Computed values

m-Hf₀.₅Zr₀.₅O₂ (010) slab in vacuum (P21/c, 6 cation layers), Hf and Zr in alternate planes, with 2 H2O taken up on each face per 27 Å² cell
functional: r2SCAN+rVV10
remark: not checked against measurements
effective coordination number in cation layer 1 (counted from the surface, mean of both faces): 6.9
effective coordination number in cation layer 2 (counted from the surface, mean of both faces): 6.7
effective coordination number in cation layer 3 (counted from the surface, mean of both faces): 6.8

freestanding HfO₂ thin film with (111) surfaces and 5 cation layers derived from the cubic P4̄3m structure, with 2 H2O taken up on each face per 44 Å² cell
functional: r2SCAN+rVV10
remark: not checked against measurements; the film left that phase as it relaxed, and what it became depends on the search; sensitive to the arrangement of H
effective coordination number in cation layer 1 (counted from the face with the higher vacuum level): 6.3
effective coordination number in cation layer 2 (counted from the face with the higher vacuum level): 6.5
effective coordination number in cation layer 3 (counted from the face with the higher vacuum level): 6.5
effective coordination number in cation layer 4 (counted from the face with the higher vacuum level): 6.3
effective coordination number in cation layer 5 (counted from the face with the higher vacuum level): 6.0

a free-standing (110) film of 3 cation layers cut from non-polar orthorhombic (Pbcn) ZrO2, indexed on a 5.0 × 5.6 × 5.2 Å cell, bare
functional: r2SCAN+rVV10
remark: not checked against measurements; the Pbcn crystal isn't quite a minimum; it may have no barrier to the lower form; only metastable
effective coordination number in cation layer 1 (counted from the surface, mean of both faces): 5.3
effective coordination number in cation layer 2 (counted from the surface, mean of both faces): 6.3

a free-standing (100) film of 10 cation layers cut from rutile (P42/mnm) TiO2, bare
functional: r2SCAN+rVV10
remark: not checked against measurements
effective coordination number in cation layer 1 (counted from the face with the higher vacuum level): 4.5
effective coordination number in cation layer 2 (counted from the face with the higher vacuum level): 5.7
effective coordination number in cation layer 3 (counted from the face with the higher vacuum level): 5.9
effective coordination number in cation layer 4 (counted from the face with the higher vacuum level): 5.9
effective coordination number in cation layer 5 (counted from the face with the higher vacuum level): 6.0
effective coordination number in cation layer 6 (counted from the face with the higher vacuum level): 6.0

substrate-free alpha-Al₂O₃ film (R3̄c corundum) with (011̄2) orientation and 8 layers of cations, indexed on a 4.8 × 4.8 × 13.0 Å cell, with 3 H2O taken up on each face per 24 Å² cell
functional: r2SCAN+rVV10
remark: not checked against measurements
effective coordination number in cation layer 1 (counted from the surface, mean of both faces): 5.8
effective coordination number in cation layer 2 (counted from the surface, mean of both faces): 5.8
effective coordination number in cation layer 3 (counted from the surface, mean of both faces): 5.8
effective coordination number in cation layer 4 (counted from the surface, mean of both faces): 5.8

a free-standing (210) film of 16 cation layers cut from rock salt (Fm-3m) MgO, 2×1 cell, with 2 HF taken up on each face per 39 Å² cell
functional: r2SCAN+rVV10
remark: not checked against measurements
effective coordination number in cation layer 1 (counted from the surface, mean of both faces): 4.8
effective coordination number in cation layer 2 (counted from the surface, mean of both faces): 5.8
effective coordination number in cation layer 3 (counted from the surface, mean of both faces): 6.0
effective coordination number in cation layer 4 (counted from the surface, mean of both faces): 6.0
effective coordination number in cation layer 5 (counted from the surface, mean of both faces): 6.0
effective coordination number in cation layer 6 (counted from the surface, mean of both faces): 6.0